Calculated properties

[SevenNet-0 (machine-learned potential)] scandium aluminum oxide Sc6Al2O (No. 225): G_VRH = 36.76 GPa, Hill Young's modulus E_H = 98.27 GPa, second-order elastic constant C11 = 128.2 GPa, second-order elastic constant C12 = 86.32 GPa, second-order elastic constant C44 = 53.55 GPa, VRH Poisson's ratio = 0.337
[PBEsol] Sn2PbP2Se6 (P-3): E_form = -0.2 eV/atom
[HSE06] pyrite-type SiN2, substitutional boron on the nitrogen site, substitution level 1/16 (remark: doubtful: two programs disagree under PBEsol): substitutional energy = 4.4 eV
[BEEF-vdW] calcium magnesium phosphide CaMg5P4 (No. 164), (11-20) slab, 8.4 Å thick film: CBM depth below vacuum = 3.4 eV